A tin–calcium defect pair (Sn_Hf–Ca_Hf) in m-hafnium oxide (charge -1, spin 1/2, about C1 symmetry, nucleus: O with 3 Hf at 2.05 to 2.13 Å, 4.93 Å from the atom with the most spin) was studied in r2SCAN on HSE06 geometries (remark: this charge is never the stable one), where its net unpaired spin inside the atomic Voronoi polyhedron equals 0.021 electrons.